Calculated properties

Q: What does ωB97X-D3(BJ) give for gaseous Zn(NMe2)⁻ (singlet, anion of: (dimethylamido)zinc)?
A: The Hirshfeld charge on the Zn atom is -0.38 e and the Hirshfeld charge on the dimethylamido ligand is -0.62 e.

Task: estimate the r²SCAN+rVV10 result for polar orthorhombic Hf0.5Zr0.5O2 (space group 29) with a cation-site Ce fraction of 12.5% (relaxed lattice parameters and positions (zero stress), one Hf14Zr14Ce4O64 SQS, no configurational averaging).
Answer: effective coordination number of O 3.4 and mean bond length of O 2.153 Å

Q: What does r²SCAN+rVV10 give for the reaction C5H7O2* + NH3 → Hacac + NH2* at a full inhibitor layer of acetylacetone (enol) (bound by Hacac → C5H7O2* + ½ H2; 2.5 per nm²) on bare Ru(0001) (1.57 nm² cell)?
A: The H-C distance at the transition state (a bond that the reaction forms) is 1.27 Å, the N-H distance at the transition state (a bond that the reaction breaks) is 1.46 Å, the C-Ru distance at the transition state (a bond that the reaction breaks, shortest of 4) is 2.10 Å, the C-Ru distance at the transition state (a bond that the reaction breaks, longest of 4) is 3.67 Å, the O-Ru distance at the transition state (a bond that the reaction breaks, shorter of two) is 2.19 Å and the O-Ru distance at the transition state (a bond that the reaction breaks, longer of two) is 2.24 Å.

Q: What does r²SCAN+rVV10//rev-vdW-DF2 give for CNH2 adsorbed on Si-terminated t-WSi2(112) (remark: the same calculation in rev-vdW-DF2 missed its lab check)?
A: The formation energy (against CH4(g), NH3(g) and H2(g)) is 1.76 eV.

Q: What does r²SCAN give for an O atom (neighbours Zn at 1.97 Å (which has 3 O), In at 2.24 Å (5 O), In at 2.28 Å (6 O), In at 2.31 Å (5 O); 2.75 Å from the defect) at an O vacancy holding one H (charge +1; as H on metal; the missing O was bonded to 2 In and 1 Zn; nearest metals Zn at 1.9 Å, In at 1.9 Å, In at 2.1 Å, Zn at 3.4 Å and Zn at 3.5 Å) in amorphous In-Zn oxide (In:Zn = 1:1) (remark: not checked against measurements; a learned potential made the glass; without the cell's charged background, about 0.2 eV higher per unit of positive charge; with the core hole its sign may differ)?
A: The initial-state O 1s binding-energy shift (relative to its element's mean in the defect-free film) is 0.42 eV and the initial-state O 1s binding-energy shift (relative to the same atom without the defect) is 0.40 eV.

Task: estimate the r²SCAN result for a self-supporting film (orientation (111), thickness 1.84 nm) of cubic CoSi2 (Fm-3m) (18-atomic-layer slab, both surfaces Si-terminated, unrelaxed spacing of 0.77 Å to the subsurface Co layer, T = 300 K, transport along [10-1]) (remark: not checked against measurements).
Answer: ballistic conductance per width (Fermi level shifted by -0.2 eV) 19.3 G₀/nm, ballistic conductance per width (Fermi level shifted by -0.1 eV) 19.6 G₀/nm, ballistic conductance per width (Fermi level shifted by +0.1 eV) 18.6 G₀/nm and ballistic conductance per width (Fermi level shifted by +0.2 eV) 15.7 G₀/nm

Q: What does B2GP-PLYP-D3(BJ)//ωB97X-D3(BJ) give for the gas-phase ion-pair formation e⁻ + Ge(OH)(OiPr) → Ge(OH)⁻ + OiPr⁺ (rearranged) + e⁻ (remark: not checked against measurements)?
A: The thermochemical threshold energy at 0 K is 9.18 eV.

Task: estimate the ωB97M-V//ωB97X-D3(BJ) result for the breakup of the free negative ion AlOF⁻ into AlO and F⁻ fragments (remark: not checked against measurements).
Answer: dissociation energy at 0 K 4.08 eV

Q: What does r²SCAN give for a junction of two Si-terminated CaF2-type NiSi2(111) electrodes separated by a layer of O with an areal density of 8 atoms nm⁻² (layers listed bottom-up, with close-packed rows aligned and the two leads in twin orientation) (remark: an idealized interface)?
A: The net Bader charge per area of the O is -13.5 e/nm².

Task: estimate the r²SCAN result for Si-doped monoclinic HfO2 (P21/c) with 3.12% of cation sites doped and uncompensated O vacancies on 3.12% of O sites (relaxed lattice parameters and positions (zero stress), one Hf31SiO62 SQS, no configurational averaging) (remark: not checked against measurements).
Answer: energy relative to the polar Pca21 phase -79.1 meV per formula unit

Q: What does r²SCAN give for a nearest-neighbor F(C)–Ga(Si) pair in 4H-SiC (P6_3mc) (4H polytype, charge +2, C1 symmetry, atom: the defect's F, with 2 Si as neighbours)?
A: The bond angle Si-F-Si is 120 degrees.

Q: What does r²SCAN give for the migration of a substitutional Ir impurity atom into a neighboring V_Mo in cubic Mo (Im-3m) (hop length 2.73 Å, hop vector (0.5, 0.5, 0.5) in units of the lattice vectors a, b, c) (remark: not checked against measurements)?
A: The energy barrier is 1.16 eV.